Computed values

crystal & case & theory & remark & activation barrier (from the adsorbed state) [eV] & transition-state energy (relative to the separated reactants) [eV] & reverse barrier (from the adsorbed products) [eV] & overall barrier (largest rise from any state to a later one, desorption included) [eV] \\
\hline
SiO2 (amorphous, OH coverage 4.1 nm⁻²) & reaction (O)2Ta(NMe2)3* + H2O → (O)2Ta(NMe2)2(OH)* + HNMe2 (co-reactant's ligand exchange; following O-H* + Ta(NMe2)5 → O-Ta(NMe2)4* + HNMe2 and then O-H* + O-Ta(NMe2)4* → (O)2Ta(NMe2)3* + HNMe2; the grafted Ta is bonded to two O of the surface), computational cell spanning 1.45 nm^2 & rev-vdW-DF2//r2SCAN+rVV10 & r2SCAN+rVV10 missed its lab check on barriers; a higher saddle may lie on the way; one patch of a glass that a learned potential made & 0.55 & -0.21 & 1.07 & 0.97 \\